Simulation summary

With rMS-RPBEl, we obtain for RbAg3Te2 (space group P-3m1) a hole mass (harmonic mean over directions) of 0.648 m_e.